Calculated properties

1. gas-phase Ru(OH)3 fragmentation yielding Ru(OH)2 and OH: B2GP-PLYP-D3(BJ)//ωB97X-D3(BJ) (remark: not checked against measurements) dissociation energy at 0 K 3.04 eV